formula & space group & case & method & remark & result \\
\hline
gaseous GeEt⁺ & - & singlet, cation of: ethylgermanium & ωB97X-D3(BJ) & - & distance from central Ge to ligand C 1.912 Å \\
a-In–Ga–Zn–O with cation ratio In:Ga:Zn = 1:1:4 & - & O atom (bonded to 4 Zn at 1.87 to 2.14 Å), defect-free, quenched sample 1 & LAK on r²SCAN geometries & such values missed their lab check; a learned potential made the glass; the sign means little, as η is near 1 & NQCC C_Q for ¹⁷O -3.18 MHz \\
calcium fluoride (CaF2) & #225 & interstitial H atom next to an interstitial H atom, in its lowest form at each charge & HSE06 & the pair may not be bound; not checked against measurements & (+2/0) charge transition level above the VBM at -1.5% hydrostatic volume change 3.959 eV; (+2/0) charge transition level above the VBM at +1.5% hydrostatic volume change 4.064 eV; (+2/0) transition level above the valence band maximum under -2% biaxial (001) in-plane strain, for the lowest-energy orientation 3.880 eV; (+2/0) transition level above the valence band maximum under +2% biaxial (001) in-plane strain, for the lowest-energy orientation 4.052 eV; defect level E(+2/0) − Ev in the most stable orientation, uniaxially stressed along [110] to -1% strain 4.018 eV; defect level E(+2/0) − Ev in the most stable orientation, uniaxially stressed along [110] to +1% strain 4.050 eV \\
gas-phase formation of Ir(SiH3)(CO)3 and CH3CHCH2 from Ir(CH2CHCH2)(CO)3 and SiH4 by silylation & - & - & transition-state theory with Eckart tunneling on PBE0-D3(BJ)//ωB97X-D3(BJ) & not checked against measurements; part of the path wasn't followed, so the barrier may be higher; one step's saddle wasn't found in DFT & log10 of the high-pressure-limit rate constant (cm³ molecule⁻¹ s⁻¹) at 100 °C -20.5; log10 of the high-pressure-limit rate constant (cm³ molecule⁻¹ s⁻¹) at 200 °C -18.9; log10 of the high-pressure-limit rate constant (cm³ molecule⁻¹ s⁻¹) at 300 °C -17.8; log10 of the high-pressure-limit rate constant (cm³ molecule⁻¹ s⁻¹) at 400 °C -17.0 \\
monoclinic zirconium oxide & - & missing O atom next to an interstitial H atom, charge -2, spin 1/2, on the O site with 4 Zr at a mean 2.21 Å, about C1 symmetry, nucleus: Zr with 1 H at 1.98 Å and 6 O at 2.12 to 2.31 Å, 3.28 Å from the atom with the most spin & DD-PBE0 on HSE06 geometries & not checked against measurements & e²qQ/h (⁹¹Zr) -15.3 MHz \\
adsorbed titanium cluster of 4 atoms on graphene & - & lowest form found, unreacted with the surface & r²SCAN+rVV10 & this method missed its lab check & Eb/n relative to isolated adatoms (positive = attractive) 1.29 eV; detachment energy of one atom to an isolated adatom 1.80 eV; energy per atom relative to the bulk metal 2.11 eV; Eb/n relative to isolated gas-phase atoms (positive = bound) 2.76 eV; energy required to break up into separate 2- and 2-atom clusters on the surface 2.16 eV \\
gaseous SiCl(NHMe) & - & name: chloro(methylamido)silicon & binary-encounter-Bethe (BEB) theory on Hartree-Fock orbitals with an ωB97M-V threshold & not checked against measurements & rate coefficient for ionization by electron impact (Maxwell–Boltzmann distribution, k_BT_e = 2 eV) 3.6e-16 m³/s; rate coefficient for ionization by electron impact (Maxwell–Boltzmann distribution, k_BT_e = 3 eV) 2.7e-15 m³/s; rate coefficient for ionization by electron impact (Maxwell–Boltzmann distribution, k_BT_e = 5 eV) 1.7e-14 m³/s; rate coefficient for ionization by electron impact (Maxwell–Boltzmann distribution, k_BT_e = 10 eV) 8.3e-14 m³/s \\
substitutional P on Ni sites at the NiAl(110)/TaN(0001) interface (WC-type TaN, Ta-terminated) & - & substituting on the most open Ni site, one solute atom per 1.51 nm², matched at 13:20 surface cells, rotated by 16.1°, TaN strained by 1.5% and -0.6% & r2SCAN & not checked against measurements; an idealized interface, with no sites tried inside the TaN & segregation energy relative to a substitutional site in bulk NiAl (negative = favorable segregation) -1.56 eV \\